Simulation summary

| Crystal | Space group | System | Method | Remark | Result | experimental value |
|---|---|---|---|---|---|---|
| La2AgCuSi2 | P-6m2 | -0.8% uniaxial strain along [0001] | LDA | - | N(E) within ~0.2 eV of EF 0.634 states/eV per atom | - |
| palladium silicide (Pd2Si) | Fm-3m | - | LDA | - | N(E) within ~0.2 eV of EF 0.578 states/eV per atom; mean Fermi velocity ⟨vF⟩ 5.603 10⁵ m/s | - |
| HfZr2C3 | I4/mmm | same cell size and shape as HfTa2C3 | GGA-PBEsol | - | N(E) within ~0.2 eV of EF 0.136 states/eV per atom | - |
| Mo2Nb2CN3 | P3m1 | same cell size and shape as Mo2Ru2CN3 | GGA-PBE | - | N(E) within ~0.2 eV of EF 0.330 states/eV per atom | - |
| CsCl-type LaZn | Pm-3m | - | r²SCAN | - | N(E) within ~0.2 eV of EF 1.004 states/eV per atom; mean Fermi velocity ⟨vF⟩ 4.112 10⁵ m/s | - |
| PbSi4Ge5 | I-4m2 | biaxial ε∥ = -1%, (001) plane | revTPSS | - | N(E) within ~0.2 eV of EF 0.083 states/eV per atom | - |
| L12 Pd3Fe | Pm-3m | - | GGA-PBE | - | N(E) within ~0.2 eV of EF 0.867 states/eV per atom; mean Fermi velocity ⟨vF⟩ 3.070 10⁵ m/s; spin polarization around the Fermi energy -47.58 %; highest spin magnetic moment among all atomic sites 3.276 μ_B | ordered moment 2.73 μB (Cu3Au type, for Fe, 300 K, neutron diffraction and magnetization) |
| Ta3Zr2C5 | I4/mmm | - | optB88-vdW | - | N(E) within ~0.2 eV of EF 0.304 states/eV per atom | - |
| nickel (Ni) | - | - | GGA-PBEsol | - | N(E) within ~0.2 eV of EF 1.660 states/eV per atom; mean Fermi velocity ⟨vF⟩ 2.847 10⁵ m/s; spin polarization around the Fermi energy -79.52 %; Hill-averaged shear modulus GH 107.5 GPa; modulus of elasticity (Hill average) 278.6 GPa; C11 316.6 GPa | shear modulus 76 GPa (typical value), Young's modulus 206 GPa (293 K), C11 247 GPa (fcc) |
| InBSb2 | R3m | at 1 GPa | r²SCAN | - | N(E) within ~0.2 eV of EF 0.151 states/eV per atom; mean Fermi velocity ⟨vF⟩ 4.354 10⁵ m/s | - |
| TiSiTe | - | sheet | WC | - | N(E) within ~0.2 eV of EF 0.405 states/eV per atom | - |
| Co2AgPd2Si5 | P4mm | - | GGA-PBEsol | - | N(E) within ~0.2 eV of EF 0.515 states/eV per atom | - |
| C15 CaPt2 | Fd-3m | - | GGA-PBEsol | - | N(E) within ~0.2 eV of EF 0.707 states/eV per atom | - |
| GdYP2 | R-3m | - | GGA-PBE | - | N(E) within ~0.2 eV of EF 0.100 states/eV per atom; spin polarization around the Fermi energy 26.07 %; highest spin magnetic moment among all atomic sites 6.787 μ_B | - |
| ZrTi4N5 | I4/m | +2% biaxial strain in the (001) plane | rSCAN | - | N(E) within ~0.2 eV of EF 0.451 states/eV per atom | - |
| Ru4Ir | P-3m1 | -0.5% uniaxial strain along [0001] | LDA | - | N(E) within ~0.2 eV of EF 0.825 states/eV per atom | - |
| TaZr2W4Al | P4/mmm | same cell size and shape as TaNb2W4Al | GGA-PBE | - | N(E) within ~0.2 eV of EF 1.016 states/eV per atom | - |
| hexagonal Mn3Ga | - | same cell size and shape as Mn3Sn | GGA-PBE | doubtful | N(E) within ~0.2 eV of EF 1.105 states/eV per atom; spin polarization around the Fermi energy 22.98 % | - |
| CoZnOS | P3m1 | biaxial ε∥ = -2.4%, (0001) plane | GGA-PBEsol | - | N(E) within ~0.2 eV of EF 0.604 states/eV per atom; mean Fermi velocity ⟨vF⟩ 1.739 10⁵ m/s; spin polarization around the Fermi energy -74.55 %; highest spin magnetic moment among all atomic sites 2.368 μ_B; ΔE vs. the undeformed cell 8.369 meV atom⁻¹; ⟨σ∥⟩ (tension positive) -3.868 GPa | - |
| AgPd2Ge | Fm-3m | - | GGA-PBEsol | - | N(E) within ~0.2 eV of EF 0.494 states/eV per atom; mean Fermi velocity ⟨vF⟩ 6.985 10⁵ m/s | - |
| B2 AuCd | - | biaxial ε∥ = +1.6%, (001) plane | GGA-PBEsol | - | N(E) within ~0.2 eV of EF 0.240 states/eV per atom; mean Fermi velocity ⟨vF⟩ 15.08 10⁵ m/s; ΔE vs. the undeformed cell 0.275 meV atom⁻¹; ⟨σ∥⟩ (tension positive) 0.135 GPa | - |
| ordered Si0.5Ge0.125Sn0.375 | P2 | - | GGA-PBEsol | - | N(E) within ~0.2 eV of EF 0.041 states/eV per atom | - |
| Hf3NbN4 | C2/m | biaxial ε∥ = +1.2%, (010) plane | GGA-PBE | - | N(E) within ~0.2 eV of EF 0.330 states/eV per atom; ΔE vs. the undeformed cell 5.234 meV atom⁻¹; ⟨σ∥⟩ (tension positive) 5.888 GPa | - |
| iron palladium (FePd) | P63/mmc | - | r²SCAN | - | N(E) within ~0.2 eV of EF 0.866 states/eV per atom; mean Fermi velocity ⟨vF⟩ 3.415 10⁵ m/s; spin polarization around the Fermi energy -67.91 %; highest spin magnetic moment among all atomic sites 3.160 μ_B | FePd (CuAu (L1_0) type, ordered, P4/mmm): ordered moment 2.9 μB (for Fe, extrapolated to 0 K, neutron diffraction and magnetization) |